1. alpha-quartz-type GaAsO4 (space group P3121), interstitial Ga: r²SCAN with HSE06 band edges (remark: further charges may be stable) zero-phonon line energy E_ZPL for capture of a hole by the defect with charge +2 3.01 eV, E_rel (h⁺ capture at q = +2) 2.16 eV
2. PtTi4S8 (20-1) surface (space group #12), outermost layer a half layer of Pt, subsurface 3 S: r2SCAN E_surf 0.34 J m⁻²